First-principles data

compound & system & method & remark & mean S-Mo ICOHP (added S bonded to 5 Mo) [eV] & mean S-Mo bond order ICOBI (added S bonded to 5 Mo) \\
\hline
initially bare Mo(100), after adsorbing 10.1 S per nm² & 0.79 nm² cell & r2SCAN+rVV10 & from a provisional projection; r2SCAN+rVV10's magnetism here may be an artefact & -2.42 & 0.38 \\